Crystal  Space group  System  Functional  Remark  Defect concentration n_d that lowers κ_L by 10% at room temperature [per cm³]  Defect concentration n_d that lowers κ_L by 50% at room temperature [per cm³]
4H-silicon carbide  P63mc, hexagonal  Li_Si, polytype 4H, cubic (k) Si site, charge state -3, direction-averaged, carrier scattering of phonons omitted  PBEsol (partly with r2SCAN force constants) + T-matrix and Boltzmann transport  the same calculation in r2SCAN missed its lab check on dopants that give free carriers; the defect's scattering is probably a little low  1.4e+19  2e+20